Calculated properties

Q: What does r²SCAN give for an O atom (bonded to 2 In and 2 Zn; 3.14 Å from the defect) at interstitial H (charge +1; as a hydroxyl; nearest metals Zn at 2.3 Å, Zn at 2.4 Å, Zn at 2.5 Å, In at 2.6 Å and Zn at 2.7 Å) in non-crystalline In-Zn oxide of metal composition In:Zn = 1:2 (remark: such values missed their lab check; a learned potential made the glass; includes a lasting rearrangement of the glass)?
A: The quadrupole coupling C_Q of ¹⁷O is 2.54 MHz and the field-gradient asymmetry η is 0.42.

Q: What does HSE give for an O vacancy with added 2 H near the interface of amorphous ZrO2 on amorphous SiO2 (0.3 Å into the amorphous ZrO2 from interface 1) (remark: one site in one model; a lower structure may be missing; the passivant doesn't stay bonded at the defect; a nearby site is lower; a lower state of another sort isn't counted; an unsure charge correction; not checked against measurements)?
A: The binding energy (positive if bound) relative to 2 free H atoms (Fermi level at the VBM of amorphous ZrO2) is 10.22 eV and the binding energy (positive if bound) relative to 2 free H atoms (Fermi level at mid-gap of amorphous ZrO2) is 5.16 eV.

Q: What does r2SCAN-D4/SMD//B3LYP-D4 give for HF-mediated Si–N bond cleavage in the SiF₃-NHSiH₃ cluster model of SiN_x in water (associative attack at 1 molar etchant, with 4 more water molecules included explicitly) (remark: this method missed its lab check)?
A: The Gibbs energy of the reactant complex relative to the separated reactants (25 °C) is 25.9 kJ/mol, the Gibbs energy of the first transition state relative to the separated reactants (Si-F forms and H transfer, 25 °C) is 25.0 kJ/mol, the Gibbs energy of the first intermediate relative to the separated reactants (adduct, 25 °C) is -12.8 kJ/mol, the Gibbs energy of the second transition state relative to the separated reactants (H transfer, 25 °C) is -11.8 kJ/mol, the Gibbs energy of the second intermediate relative to the separated reactants (adduct, 25 °C) is -21.9 kJ/mol and the Gibbs energy of the third transition state relative to the separated reactants (Si-O forms, 25 °C) is -8.6 kJ/mol.

Task: estimate the transition-state theory with Eckart tunneling on PW6B95-D3(BJ)//ωB97X-D3(BJ) result for the gas-phase protolysis Ru(CH3)Cp(CO)2 + CH3OH → Ru(CH3O)Cp(CO)2 + CH4 (remark: the same calculation in ωB97M-V missed its lab check on rates).
Answer: log10 of the rate constant in cm³ molecule⁻¹ s⁻¹ (100 °C, high-pressure limit) -36.8, log10 of the rate constant in cm³ molecule⁻¹ s⁻¹ (200 °C, high-pressure limit) -32.2, log10 of the rate constant in cm³ molecule⁻¹ s⁻¹ (300 °C, high-pressure limit) -29.2 and log10 of the rate constant in cm³ molecule⁻¹ s⁻¹ (400 °C, high-pressure limit) -27.0

Q: What does optB88-vdW//rev-vdW-DF2 give for Zn(C₂H₅)₂* → Zn(C₂H₅)* + C₂H₅* on Ru(0001) precovered with 5.9 Cl atoms/nm² (1.02 nm² surface supercell) (remark: the same calculation in rev-vdW-DF2 missed its lab check on clean surfaces' barriers; no saddle was found on the path)?
A: The energy of the proposed path's top relative to the gas-phase reactant is -1.15 eV.

Q: What does r2SCAN molecular dynamics give for one impact of a neutral 15 eV Ar atom on O/W(110) with 14.2 O per nm² added to the bare surface (incident along the normal, aimed at a point 0.1 Å from the middle of the widest gap between the top atoms, on a line that passes 1.47 Å from O 1.2 Å above the top and 1.59 Å from O 1.2 Å above the top, slab at 0 K, depths below the host's highest atom, negative above it) (remark: one trajectory, not a mean)?
A: The kinetic energy of the slab (at 64.3 fs) is 2.66 eV, the kinetic energy of the slab (at 77 fs) is 2.71 eV, the kinetic energy of the slab (at 88.8 fs) is 2.97 eV, the kinetic energy of the slab (at 100.6 fs) is 4.13 eV, the kinetic energy of the slab (at 112.3 fs) is 3.01 eV and the kinetic energy of the slab (at 152.7 fs) is 4.26 eV.

Q: What does PBEsol on HSE06 geometries give for Ga on Si's site next to interstitial K in alpha-quartz SiO2 [P3221] (charge +1, spin 1/2, about C1 symmetry, nucleus: O with 1 Si at 1.69 Å and 1 Ga at 1.93 Å, with the most spin) (remark: HSE06, which gave the structure, may spread the hole too far)?
A: The isotropic ¹⁷O hyperfine coupling a is -21.6 MHz, the axial ¹⁷O hyperfine coupling b (A∥ = a + 2b) is -77.8 MHz, the quadrupole coupling eQVzz/h of ¹⁷O is -6.16 MHz and the net spin on the atom (in its Voronoi cell) is 0.507 electrons.

Q: What does DD-PBE0 on HSE06 geometries give for Ca on Al's site next to Zr on Al's site in wurtzite AlN [P63mc] (charge +1, spin 1/2, about C1 symmetry, nucleus: Al with 4 N at 1.85 to 1.90 Å, 1.9 Å from the atom with the most spin, the lower in isotropic coupling's size of 2 such) (remark: the isotropic part lacks core polarization)?
A: The isotropic ²⁷Al hyperfine coupling a is -27.1 MHz and the axial ²⁷Al hyperfine coupling b (A∥ = a + 2b) is 0.78 MHz.

Task: estimate the rev-vdW-DF2 result for the elementary step *SiH₃Cl → *SiH₂Cl + *H on Si-terminated C54-TiSi₂(111) in the presence of 3.7 preadsorbed N(CH₃)₂ per nm² (1.36 nm² surface supercell) (remark: this method missed its lab check on clean surfaces' barriers; the layer rearranges into a higher form than its reference, and a lower one may exist; no saddle, as the path falls straight to the products).
Answer: energy of the proposed path's top above the separately adsorbed products 0.27 eV

Task: estimate the PBEsol ΔSCF on r2SCAN+rVV10 geometries result for a surface Ni atom (bonded to 6 Si, and to W of the adsorbate; 1.3 Å below the adsorbate-free surface's top heavy atom) beside intact adsorbed WCl5 on clean NiSi(010) surface (indexed in Pnma with b as the shortest axis) (surface coverage 0.89 nm⁻²) (remark: its lab check passed, but had no case like this; the thin slab distorts; the surface is metastable, as it has a lower form; its calibration, in a metal, may not carry over; at best metastable, as a reacted form is lower).
Answer: core-level Ni 2p3/2 binding energy (from the Fermi level, calibrated to one measured line) 853.27 eV

Q: What does HSE06 on r2SCAN+rVV10 geometries give for polar orthorhombic (Pca21) ZrO₂ with Ce on 12.5% of the cation sites (uniform cation-plane-crossing switching path through Pbcm (oxygen crosses), (001) film, ε_biax = -2%, one quasirandom Zr₂₈Ce₄O₆₄ cell)?
A: The calculated band gap (at the transition state) is 3.9 eV.

Task: estimate the ωB97X-D3(BJ) result for gaseous ScH(Me-amd)Cp (Me-amd: N,N'-dimethylacetamidinate).
Answer: dipole moment 4.74 D

Q: What does r²SCAN give for vanadium replacing Ru in cubic ruthenium monosilicide [#221]?
A: The Bader charge of V is 0.72 e, the magnetic moment of V is 0 μB, the relaxation volume is -0.8 Å³, the shortest V-Si distance is 2.48 Å and the shortest V-Ru distance is 2.97 Å.

Q: What does HSE06-D3(BJ)//r2SCAN+rVV10 give for the etch reaction MgF2(s) + C2H6(g) → MgF(C2H5)(g) + HF(g) of periodic bulk crystal of MgF₂ [P42/mnm] (remark: only r2SCAN+rVV10 has a lab check's verdict)?
A: The overall reaction energy per atom removed is 6.31 eV.

Task: estimate the HSE result for N_O–La_Zr in monoclinic zirconia [#14] (most stable configuration of each charge state) (remark: the supercell may bias an open shell's anisotropy; not checked against measurements).
Answer: transition level above the valence band top at a hydrostatic volume change of -1.5% (+3/+1) 1.619 eV, transition level above the valence band top at a hydrostatic volume change of +1.5% (+3/+1) 1.695 eV, transition level above the valence band top at -2% biaxial strain in the (001) plane (+3/+1) 1.772 eV, transition level above the valence band top at +2% biaxial strain in the (001) plane (+3/+1) 1.615 eV, transition level above the valence band top at -1% strain under uniaxial stress along [100] (+3/+1) 1.655 eV and transition level above the valence band top at +1% strain under uniaxial stress along [100] (+3/+1) 1.651 eV

Task: estimate the LDA on PBEsol geometries result for a-Ru₆₀W₁₅C₂₅ (formed by rapid cooling of the melt) (remark: some light atoms bonded to each other; a learned potential made the glass).
Answer: density of states at the Fermi level 0.73 states/(eV atom)

Task: estimate the PBE0-D3(BJ) result for the gas-phase reaction MgCp(NMe2) → MgCp + NMe2 (remark: not checked against measurements).
Answer: reaction entropy at 298 K and 1 bar 155 J/(mol K)

Task: estimate the r2SCAN on r2SCAN+rVV10 geometries result for 2H-MoS2 (P63/mmc) with P on 1.56% of the S sites (5.8×10²⁰ cm⁻³) (bulk layered crystal, periodic array of neutral dopants, at the undoped r2SCAN+rVV10 lattice, no spin-orbit coupling) (remark: not checked against measurements).
Answer: Fermi level below the valence band edge (undoped host with as many holes in jellium) 0.320 eV

Task: estimate the HSE result for an O vacancy near the interface of amorphous Al2O3 on β-Ga2O3(-201) (1.4 Å into the amorphous Al2O3 from interface 1, total charge +2, reaction: H in the O vacancy + H on a nearby anion → the vacancy + H2) (remark: one path at one site in one model; not checked against measurements).
Answer: forward barrier 1.24 eV, reverse barrier 0.51 eV and reaction energy (final less initial state) 0.73 eV

Q: What does r2SCAN ΔSCF on HSE06 geometries give for a Si atom (bonded to 2 O at 1.64 to 1.66 Å, 1 C at 2.00 Å and 1 Si at 2.53 Å; 1.4 Å from the defect's centre; 1.3 Å into the amorphous SiO2 from the interface at the C face (000-1) of 4H-SiC) at an O vacancy (charge 0; 1.5 Å into the amorphous SiO2 from the interface at the C face (000-1) of 4H-SiC) in a stack of nitrided 4H-SiC/SiO₂ stack with (0001) and (000-1) interfaces (remark: atoms' shifts narrowly missed their lab check; one small model of the interface; the frozen core made Si's shifts 12% too large in test molecules; includes this model's interface dipole)?
A: The core-level Si 2p binding-energy shift (relative to the mean line inside the 4H-SiC without the defect) is 1.54 eV.

Task: estimate the r²SCAN result for the N-decorated V_O near the interface between Al₂O₃ and Al₀.₂₅Ga₀.₇₅N(0001) (depth 0.8 Å in a-Al₂O₃ from interface 1 with the Ga face (0001) of Al₀.₂₅Ga₀.₇₅N) (remark: one site in one model; the same calculation in HSE06 missed its lab check).
Answer: transition level above valence band of Al0.25Ga0.75N (0/-1) 1.90 eV

Task: estimate the RPBE//r2SCAN+rVV10 result for the reaction Sn(OiPr)2* + F* + iPrOH(g) → Sn(OiPr)3* + HF(g) at a top Sn atom (originally bonded to 5 O and 1 F) on fluorinated rutile SnO2(110), with 9.3 F per nm² (1.29 nm² cell) (remark: not checked against measurements; a state may be metastable; sensitive to the slab's thickness).
Answer: reaction energy of the ligand's uptake 0.98 eV

Task: estimate the GGA-PBEsol result for IrAl(110)/α-quartz SiO₂(0001) CSL heterointerface (O-terminated SiO₂) with interstitial B (areal solute density 1/1.27 nm⁻², commensurate 10:6 surface cells, θ = 0°, ε(SiO₂) = 1.4%, -0.6%) (remark: not checked against measurements; an idealized interface, with no sites tried inside the SiO2; the partner has distorted).
Answer: segregation energy from an interstitial site in bulk IrAl (negative if bound) (most stable site) -5.51 eV

Task: estimate the RPBE//rev-vdW-DF2 result for the reaction NiCpN* → NiN* + (Cp)* on Al-terminated Ni2Al3(10-11) (remark: the surface itself rearranges; only an estimate, as no saddle converged; further bonds break past the saddle).
Answer: activation barrier from the adsorbed reactant 1.01 eV